Computed values

crystal, symmetry, theory, remark, formation energy referenced to the I4/mmm phases of CrRu8 and CrPd8 [meV atom⁻¹]
orthorhombic CrRu6Pd2, Immm, r2SCAN meta-GGA, doubtful: it includes the strain energy of another functional's geometry, 58.00
orthorhombic CrPd6Ru2, Immm, MS-B86bl, doubtful: it includes the strain energy of another functional's geometry, 89.19